DFT results

1,3-dimethylimidazol-2-ylidene adsorbed on amorphous HfO2 with 6.7 OH per nm², non-dissociative adsorption, θ = 0.84 nm⁻² | HSE06-D3//r2SCAN+rVV10 (remark: not checked against measurements; one small patch, and a learned potential made the glass) | electronic adsorption energy ΔE_ads, exothermic negative: -1.82 eV